Computed values

## Zn2SSe in P-4m2
MACE-MPA-0 (machine-learned potential) results
remark: without LO-TO splitting
top optical phonon: 264 cm-1

## GaS, sheet, -1.6% uniaxial strain along a shortest lattice vector
DFT (PBEsol) results
mean distance to the nearest neighbour: 2.322 Å
height between the outermost atoms: 4.626 Å
shortest distance from Ga to its first shell of neighbours: 2.322 Å
longest distance from Ga to its first shell of neighbours: 2.433 Å
transverse strain in the plane: 0.415 %

## 4H-SiC in P63mc, +0.5% biaxial strain in the (0001) plane
revPBE results
mean electron mass: 0.35 m_e
measured: unstrained SiC (4H, P63mc): electron mass = 0.4 m_e (per valley with 3 valleys, used for Richardson constant on (0001))

## indium gallium scandium nitride (InGa4ScN6) in Cm
PET-OMAD-S (machine-learned potential) results
bulk modulus: 162 GPa

## TiCrCSi in R3m, -1.5% uniaxial strain along [0001]
MACE-MPA-0 (machine-learned potential) results
energy relative to the unstrained cell: 2.146 meV/atom
uniaxial stress, positive in tension: -3.795 GPa

## Nb2Cr2C3Si in P3m1, (0001)-plane biaxial strain: -0.5%
PET-OMat-S (machine-learned potential) results
energy relative to the unstrained cell: 0.553 meV/atom
mean in-plane stress, positive in tension: -1.572 GPa

## HfTiN in Cmmm, +2.4% uniaxial strain along [010]
DFT (PBEsol) results
longest distance from Ti to its first shell of neighbours: 2.087 Å
mean transverse strain: -0.524 %

## ZnMgGe2O6 in R3, [11-20] axis strained uniaxially by -2.4%
mBJ results
theoretical smallest direct gap: 4.910 eV

## B2NP in R3m, -2% biaxial strain in the (0001) plane
DFT-LDA results
strain normal to the (0001) plane: 0.602 %

## aluminum indium gallium nitride (AlIn2GaN4) in Cm
DFT (PBE) results
volume: 13.5 Å³/atom

## barium gold phosphide (BaAu4P2) in R-3m
MACE-MPA-0 (machine-learned potential) results
bulk modulus: 70 GPa

## ZrCs2F4I2 in P4/mmm
DFT (PBE) results
lowest optical phonon at the zone centre (negative if imaginary): -97.75 cm⁻¹

## Ni5Pt3Ge3Si5 in Pm
SevenNet-l3i5 (machine-learned potential) results
remark: without LO-TO splitting
top optical phonon: 382 cm-1

## ZrTiSiGe in Pmm2
DFT (r2SCAN) results
remark: doubtful: it includes the strain energy of another functional's geometry
energy of formation: -0.55 eV/atom

## intermetallic FePdNi6 in P4/mmm, (001)-plane biaxial strain: +1.5%
PET-OMat-S (machine-learned potential) results
volume: 11.6 Å³/atom

## tin germanide (Sn2Ge3) in R-3m, (0001) plane strained biaxially by +1.6%, remaining dimensions unchanged
DFT (PBE) results
density of states within about 0.2 eV of the Fermi level: 0.084 states/eV per atom
energy relative to the unstrained cell: 4.917 meV/atom
mean in-plane stress, positive in tension: 1.768 GPa